Al₄CuIr₃ in I4/mmm, No. 139, I4/mmm order with 50% unlike pairs
functional: DFT (PBEsol)
polycrystalline longitudinal elastic wave velocity v_l: 5.456 km/s
speed of sound (shear waves, polycrystal): 2.929 km/s
elastic-constant Debye temperature T_D: 410.8 K

CuFe₃ in Fm-3m, No. 225
functional: MACE-MPA-0 (machine-learned potential)
V/N: 11.8 Å^3/atom

VPbF₆ in R-3m, No. 166
functional: SevenNet-l3i5 (machine-learned potential)
remark: without LO-TO splitting
maximum zone-center phonon frequency (no LO-TO splitting): 575 cm-1

AgGdOS in P4/nmm, No. 129
functional: hybrid DFT (HSE06)
net spin moment: 1.75 μ_B/atom